gaseous Si(SiH3), name: (silyl)silicon
functional: ωB97X-D3(BJ)
internuclear separation R(Si–Si): 2.359 Å

first intermediate in the aqueous cleavage of the Si-Si bond of Si(OH)3-SiH3 (a cluster model of silicon) by water (helped by ethylenediamine), 3 further explicit waters, etchant at 1 mol/L, associative path; at this point: adduct
functional: B3LYP-D4/C-PCM
distance between the central Si and the leaving Si: 2.367 Å

intermediate in the aqueous oxidation of the Si-Si bond of Si(OH)-Si at a corner of a ten-atom cage cut from silicon and capped with H, as on a (111) face (a cluster model of silicon) by peracetic acid, 3 further explicit waters, etchant at 1 mol/L, multistep oxidation; at this point: adduct
functional: B3LYP-D4/C-PCM
distance between the central Si and the leaving Si: 2.482 Å

first transition state in the aqueous cleavage of the Si-Si bond of SiF-Si at a corner of a ten-atom cage cut from silicon and capped with H, as on a (111) face (a cluster model of silicon) by OH⁻, 3 further explicit waters, etchant at 1 mol/L, associative path; at this point: Si-O forms
functional: B3LYP-D4/C-PCM
distance between the central Si and the leaving Si: 2.345 Å
absolute value of the imaginary frequency: 56 cm⁻¹
r(Si–O, forming): 3.028 Å
angle between the incoming and leaving groups at the reaction center: 78 degrees